Formula; Symmetry; Functional; ΔHf [eV/atom]; lab value
Hg₃TeSe₂; #9; r2SCAN; -0.23; -
Sc₄NiZn₃Ag₈F₂₈; #2; r2SCAN; -2.65; -
AgCa₁₁Sr₄O₁₆; #139; r2SCAN; -2.91; -
fcc praseodymium; -; r2SCAN; 0.01; -
Ag₄Ga₃SbS₈O₃₂; #12; r²SCANh; -1.39; -
Ca3WO6; P21/c; HSEsol; -2.93; formation enthalpy = -3.0399 eV/atom (298 K)
Cr₂Ce₃N₆; #139; r2SCAN; -1.34; -
Ca3Cu2Zn2P4; P-3m1; r²SCAN+rVV10; -0.93; -
NiNd₅S₄; #12; r2SCAN; -1.88; -
BaTe₃ (barium tritelluride); #113; r²SCAN+rVV10; -1.08; -
Ba₃ScCO₃F₇; #63; HSE06; -3.54; -
cubic perovskite strontium ferrate(IV); -; BEEF-vdW; -2.03; -
Ba8MnZr7O24; Pm-3m; r²SCAN0; -3.49; -
Bi2MnTe4; R-3m; r²SCAN+rVV10; -0.34; -
MoScSi; #62; r2SCAN; -0.66; -
ilmenite-type MnMgO₃; -; HSE06; -2.17; -
Nb₄La₆Sr₅O₂₄; #15; HSE06; -3.22; -
wolframite-type ferric vanadate; #13; r²SCAN+U; -2.04; FeVO4 (P-1): formation enthalpy = -277.72 kcal/mol, or -2.0072 eV/atom (298 K)
TaCsN₂; #122; r2SCAN; -1.13; -
WV₇Cu₈O₃₂; #1; r²SCAN+U+rVV10; -1.52; -
V₂TiO₄; #12; r²SCAN+U; -2.62; -
K4ThO4; P-421c; r²SCAN+rVV10; -2.19; -
Ni₂Hf₃Si₃; #63; r2SCAN; -0.90; -
Cu₂Ni₃Tb; #191; r2SCAN; -0.27; -
HgPdP2O7; C2/c; r2SCAN; -1.68; -
ordered Mg₀.₄Cd₀.₂Zn₀.₄Se; #44; r²SCANh; -1.11; -
Cu₅Na₂Si₄O₁₄; #2; r²SCAN+U; -2.07; -
AgTa2Te4; Pm; HSE06; -0.41; -
MoN2; P-6m2; r2SCAN; -0.40; -
SiTeS; #12; r²SCAN+rVV10; -0.38; -
Ni3ZnC; Pm-3m; r2SCAN; -0.05; -
Li4F3; R-3m; r²SCAN+D4; -2.68; -